Calculated properties

KNiF6 in R-3m; r²SCAN+U; net magnetic moment μ: 0.12 μB per atom
Y2AsO2 in P-3m1; DFT (r2SCAN); net magnetic moment μ: 0.00 μB per atom
FeMg2O4 in #15; r²SCAN+U; net magnetic moment μ: 0.00 μB per atom
EuPdBi in P63mc; DFT (r2SCAN); net magnetic moment μ: 0.00 μB per atom